{"compound": "Cu10Zn", "space_group": "C2/m", "method": "r²SCAN", "plasma energy [eV]": 8.57, "rms band velocity at the Fermi level [×10⁵ m/s]": 10.7, "ρλ [×10⁻¹⁶ Ω m²]": 7.38, "minimum unscreened plasma frequency [eV]": 8.42, "largest principal value of ωp [eV]": 8.68, "figure of merit ρλ along the optimal transport axis [×10⁻¹⁶ Ω m²]": 7.21}
{"compound": "NaBa2Ag2", "space_group": "P4/mbm", "method": "r²SCAN", "plasma energy [eV]": 2.69, "rms band velocity at the Fermi level [×10⁵ m/s]": 3.91, "ρλ [×10⁻¹⁶ Ω m²]": 29.3, "minimum unscreened plasma frequency [eV]": 2.65, "largest principal value of ωp [eV]": 2.75, "figure of merit ρλ along the optimal transport axis [×10⁻¹⁶ Ω m²]": 29.3}
{"compound": "LaNiRuSi2", "space_group": "I-4m2", "method": "r²SCAN", "plasma energy [eV]": 4.05, "rms band velocity at the Fermi level [×10⁵ m/s]": 5.01, "ρλ [×10⁻¹⁶ Ω m²]": 15.4, "minimum unscreened plasma frequency [eV]": 3.43, "largest principal value of ωp [eV]": 5.06, "figure of merit ρλ along the optimal transport axis [×10⁻¹⁶ Ω m²]": 10.5}
{"compound": "Ba3Al11", "space_group": "Immm", "method": "r²SCAN", "plasma energy [eV]": 3.68, "rms band velocity at the Fermi level [×10⁵ m/s]": 5.45, "ρλ [×10⁻¹⁶ Ω m²]": 21.4, "minimum unscreened plasma frequency [eV]": 3.19, "largest principal value of ωp [eV]": 4.27, "figure of merit ρλ along the optimal transport axis [×10⁻¹⁶ Ω m²]": 17.7}
{"compound": "Pt3Pb2Se2", "space_group": "Cmcm", "method": "r²SCAN", "plasma energy [eV]": 2.44, "rms band velocity at the Fermi level [×10⁵ m/s]": 5.14, "ρλ [×10⁻¹⁶ Ω m²]": 45.7, "minimum unscreened plasma frequency [eV]": 1.91, "largest principal value of ωp [eV]": 3.12, "figure of merit ρλ along the optimal transport axis [×10⁻¹⁶ Ω m²]": 28.9}
{"compound": "Sc8Te", "space_group": "P-62m", "method": "r²SCAN", "plasma energy [eV]": 2.38, "rms band velocity at the Fermi level [×10⁵ m/s]": 2.30, "ρλ [×10⁻¹⁶ Ω m²]": 21.3, "minimum unscreened plasma frequency [eV]": 1.21, "largest principal value of ωp [eV]": 3.74, "figure of merit ρλ along the optimal transport axis [×10⁻¹⁶ Ω m²]": 9.22}
{"compound": "Hf2V4Ga3C3", "space_group": "C2/c", "method": "r²SCAN", "plasma energy [eV]": 2.12, "rms band velocity at the Fermi level [×10⁵ m/s]": 2.20, "ρλ [×10⁻¹⁶ Ω m²]": 27.1, "minimum unscreened plasma frequency [eV]": 1.50, "largest principal value of ωp [eV]": 2.48, "figure of merit ρλ along the optimal transport axis [×10⁻¹⁶ Ω m²]": 21.3}
{"compound": "La3Pt8Au", "space_group": "R3m", "method": "r²SCAN", "plasma energy [eV]": 3.45, "rms band velocity at the Fermi level [×10⁵ m/s]": 3.85, "ρλ [×10⁻¹⁶ Ω m²]": 17.3, "minimum unscreened plasma frequency [eV]": 3.37, "largest principal value of ωp [eV]": 3.49, "figure of merit ρλ along the optimal transport axis [×10⁻¹⁶ Ω m²]": 16.2}
{"compound": "LaCo2Zn", "space_group": "R-3m", "method": "r²SCAN", "plasma energy [eV]": 3.15, "rms band velocity at the Fermi level [×10⁵ m/s]": 3.57, "ρλ [×10⁻¹⁶ Ω m²]": 19.2, "minimum unscreened plasma frequency [eV]": 2.88, "largest principal value of ωp [eV]": 3.27, "figure of merit ρλ along the optimal transport axis [×10⁻¹⁶ Ω m²]": 18.7}
{"compound": "BaMgZn2", "space_group": "Pnma", "method": "r²SCAN", "plasma energy [eV]": 2.89, "rms band velocity at the Fermi level [×10⁵ m/s]": 4.22, "ρλ [×10⁻¹⁶ Ω m²]": 26.4, "minimum unscreened plasma frequency [eV]": 2.52, "largest principal value of ωp [eV]": 3.31, "figure of merit ρλ along the optimal transport axis [×10⁻¹⁶ Ω m²]": 20.4}
{"compound": "Ti2VPd", "space_group": "P4/mmm", "method": "r²SCAN", "plasma energy [eV]": 2.93, "rms band velocity at the Fermi level [×10⁵ m/s]": 2.44, "ρλ [×10⁻¹⁶ Ω m²]": 15.7, "minimum unscreened plasma frequency [eV]": 2.35, "largest principal value of ωp [eV]": 3.18, "figure of merit ρλ along the optimal transport axis [×10⁻¹⁶ Ω m²]": 14.0}
{"compound": "Ru5AuAl6", "space_group": "Immm", "method": "r²SCAN", "plasma energy [eV]": 4.59, "rms band velocity at the Fermi level [×10⁵ m/s]": 6.05, "ρλ [×10⁻¹⁶ Ω m²]": 14.9, "minimum unscreened plasma frequency [eV]": 3.64, "largest principal value of ωp [eV]": 5.01, "figure of merit ρλ along the optimal transport axis [×10⁻¹⁶ Ω m²]": 12.2}